formula & space group & system & functional & result \\
\hline
Ti4InAlC2 & P-6m2 & under -1.5% of biaxial strain in the (0001) plane & DFT-PBEsol & DOS within ~0.4 eV of E$_{F}$ 0.392 states/eV per atom \\
SrPbGe$_{2}$O$_{6}$ & P4/mmm & O$_{i}^{0}$, 30-atom cell & DFT-PBEsol & maximum host-atom displacement 0.701 Å \\
Hf2ZrBC2 & P3m1 & Ta substituting for Zr, 1 in 4 & vdW-DF2 & DOS within ~0.4 eV of E$_{F}$ 0.247 states/eV per atom \\
Ga$_{2}$S$_{2}$Se & Imm2 & (100) slab, 7.5 Å film & DFT (LDA) & EA 4.08 eV \\
ZrO2 & P42/nmc & (100) surface, 3.6 Å film & DFT-PBEsol & E$_{vac}$ − E$_{VBM}$ 6.14 eV \\
CoNiAl2 & P21 & (001) surface, 13.7 Å film & WC & DOS within ~0.2 eV of E$_{F}$ 0.725 states/eV per atom \\
Ag$_{3}$Cu$_{3}$AlSn & Pm & Al$_{Cu}^{0}$ (site 3 of 3), 32-atom cell & DFT (r2SCAN) & mean radial displacement of the defect's first coordination shell (positive outward) 0.025 Å; maximum host-atom displacement 0.191 Å \\
Ni$_{4}$GeSi$_{3}$ & Pmm2 & - & DFT (r2SCAN) & cell length c 4.699 Å; volumetric mass density 6.917 g cm⁻³; ⟨d$_{NN}$⟩ 2.327 Å; mean nearest-neighbour (NN) distance of germanium for a coordination number of 10 2.544 Å \\